DFT (r2SCAN) run on CrB-type NbB (Cmcm), +1% biaxial strain in the (010) plane finished: reflectance at 589 nm = 53.08 %, refractive index at 589 nm = 3.162, extinction coefficient at 589 nm = 3.103, refractive index at 193 nm = 1.924, extinction coefficient at 193 nm = 2.213
DFT (r2SCAN) run on SnCdSeTe (Pmmm), at 2 GPa finished: reflectance at 589 nm = 48.40 %, refractive index at 589 nm = 2.879, extinction coefficient at 589 nm = 2.697, refractive index at 193 nm = 1.195, extinction coefficient at 193 nm = 1.658
DFT (PBEsol) run on ZrYBa2O6 (C2/m, no. 12), +0.75% biaxial strain in the (010) plane finished: reflectance at 589 nm = 7.367 %, refractive index at 589 nm = 1.742, extinction coefficient at 589 nm = 0.057, refractive index at 193 nm = 2.514, extinction coefficient at 193 nm = 1.084
OFR2 run on covellite CuS (P63/mmc) finished: reflectance at 589 nm = 20.67 %, refractive index at 589 nm = 2.538, extinction coefficient at 589 nm = 0.529, refractive index at 193 nm = 2.102, extinction coefficient at 193 nm = 1.475
DFT (r2SCAN) run on CoIn4Cu5 (P3m1), on the lattice of CoAg4Cu5 finished: reflectance at 589 nm = 79.83 %, refractive index at 589 nm = 1.720, extinction coefficient at 589 nm = 5.168, refractive index at 193 nm = 0.751, extinction coefficient at 193 nm = 2.104
rMS-RPBEl run on Nb2TiS2Se4 (P3m1, no. 156) finished: reflectance at 589 nm = 29.90 %, refractive index at 589 nm = 3.313, extinction coefficient at 589 nm = 0.550, refractive index at 193 nm = 1.408, extinction coefficient at 193 nm = 2.050
r2SCAN+D3(BJ) run on 1T-TiSe2 finished: reflectance at 589 nm = 38.00 %, refractive index at 589 nm = 2.042, extinction coefficient at 589 nm = 1.980, refractive index at 193 nm = 1.054, extinction coefficient at 193 nm = 1.635 [experiment: refractive index 5.92]
WC run on Cr2B (I4/mcm) finished: reflectance at 589 nm = 60.25 %, refractive index at 589 nm = 3.687, extinction coefficient at 589 nm = 3.891, refractive index at 193 nm = 1.287, extinction coefficient at 193 nm = 2.395